First-principles data

compound	space group	theory	nearest neighbours (Np–Cl) [Å]	nearest neighbours (K–Cl) [Å]
NpK3Cl7	Cm	r²SCAN+rVV10	2.66	3.02